First-principles data

At the WC level, tetragonal Al2MoTi3 [P4/mmm] shows a cell volume per atom of 15.8 Å^3/atom.
At the PET-OMat-S (machine-learned potential) level, monoclinic ordered As2S0.5Se2.5 [C2/m] shows a cell volume per atom of 24.9 Å^3/atom.
At the GGA-PBEsol level, orthorhombic ordered ZrTa0.5Nb0.5Ge [Immm] (under biaxial strain of -1.2% in the (001) plane) shows a cell volume per atom of 17.8 Å^3/atom.
At the r²SCAN level, hexagonal AlCr2TiC2 [P6_3/mmc] (under 5 GPa pressure) (remark: doubtful) shows a cell volume per atom of 11.0 Å^3/atom.
According to GGA-PBEsol, monoclinic ordered Mg0.5Zn0.5Se [Cm] has a cell volume per atom of 24.3 Å^3/atom.
According to LDA, hexagonal AlSe [P6_3mc] has a cell volume per atom of 24.1 Å^3/atom.
At the LDA level, tetragonal Al2Hg2Y [I4/mmm] shows a cell volume per atom of 20.2 Å^3/atom.
At the MACE-MPA-0 (machine-learned potential) level, cubic SmNaCs2Cl6 [Fm-3m] (under 2 GPa pressure) shows a cell volume per atom of 30.6 Å^3/atom.